Ra₂LuMoO₆ [Fm-3m] by HSE06 → calculated band gap 0.00 eV
GeSi₃(100) slab [Pmmn], H-terminated 5.8 Å slab by PBEsol → ionisation energy 4.76 eV
HgC₄N₂H₄Br₂ [C2/m], point defect Va_H⁰, supercell size: 26 atoms by PBEsol+SOC → total spin moment m_s of the cell 0.999 μB, maximum site-projected spin moment 0.387 μB, largest absolute orbital contribution to an atom's magnetic moment 0.001 μB
Nb₅Te₄(101) slab [I4/m], 3.4 Å thin film by PBEsol → N(E) within ~0.2 eV of E_F 0.605 states/eV per atom
CaMg₂MnSe₄ [Fmmm] by HSE06 → calculated largest spacing between adjacent energy levels near the Fermi level 2.199 eV, calculated E_gap (HOMO-LUMO) 2.199 eV, maximum site-projected spin moment 4.494 μB
RhZnSn [F-43m], point defect Rh_Zn⁰, supercell size: 24 atoms by PBEsol+DMFT → largest lasting magnetic moment of any d shell in the paramagnetic regime 0.118 μB, largest unscreened (instantaneous) d-shell local moment 1.234 μB
MgCd₄S₃Se₂ [Cm] by HSE06 → a-axis lattice constant 7.289 angstrom, b lattice parameter 4.209 angstrom, c-axis length 17.35 angstrom, ρ 4.588 g/cm3, mean distance to the closest neighbouring atom 2.558 angstrom, average distance d_avg from Se to the 4 nearest atoms 2.602 angstrom
InSbSe [Pm], sheet, 1 layer by rVV10 → energy of cleavage 0.34 J/m2
In₈N₃P₂As₃ [Pm], point defect Va_N⁰ (site 2 of 3), supercell size: 32 atoms by HSE06 → calculated E_gap (HOMO-LUMO) 0.000 eV
cobalt(II) hexafluoroantimonate (CoSb₂F₁₂) [P-1] by r²SCAN → maximum site-projected spin moment 2.711 μB
NbW₂CrN₂ [P4mm] by HSE06 → magnetization M 0.27 μB/atom
Ta₁₀MoWCo₈ [I4/mmm] by PBEsol → calculated band gap 0.00 eV